Calculated properties

Sr(C₂H₇O₇P₂)(H₂O)₆⁺ (aq), square antiprismatic, singlet, ligand bound by 2 phosphoryl O, protonated at alcohol O and phosphoryl O ×3; ligand, in any protonation state: 1-hydroxyethane-1,1-diphosphonate by B3LYP-D4/C-PCM with 12 explicit outer waters -> mean bond length from Sr to the ligand's phosphoryl O 2.553 Å, mean bond length from Sr to water 2.673 Å, number of hydrogen bonds donated to the outer waters 10, number of hydrogen bonds accepted from the outer waters 7